Task: estimate the DFT (PBEsol) result for tetragonal AgTlI<sub>2</sub> in I4/mcm, #140.
Answer: lowest optical phonon at the zone centre (negative if imaginary) 19.92 cm⁻¹